DFT results

Formula  Space group  System  Functional  Result
SrP$_{2}$  P2$_{1}$/c  C$_\text{P}$ defect, 4e site (0.16, 0.69, 0.33)  r²SCAN with HSE06 band edges  zero-phonon transition energy for hole capture by the q = -1 defect 0.87 eV; structural relaxation energy after a defect of charge -1 captures a hole 0.44 eV; avg. phonon energy (h⁺ capture at q = -1) 30 meV; lower bound on the Huang–Rhys factor S for hole capture in charge state -1 14.6; classical barrier ΔE$_{b}$ for non-radiative hole capture in the -1 charge state 0.11 eV; emission peak energy for radiative hole capture in charge state -1 0.43 eV
K2CoCl4  P21/c  (001) surface, ending in K over Cl, from the bulk band edges  r²SCAN+U+rVV10  E$_{vac}$ − E$_{VBM}$ 5.95 eV